When the Li-H pair (Li(Zn)–H(i)) in zinc blende ZnSe (F-43m, #216) (charge 0, atom: Se with 1 Li at 2.39 Å and 3 Zn at 2.41 to 2.43 Å, 2.4 Å from the defect) is calculated with HSE06 ΔSCF on r²SCAN geometries (remark: such values missed their lab check, which had only other elements), the core-level Se 3d binding-energy shift (relative to the perfect crystal) is -0.36 eV.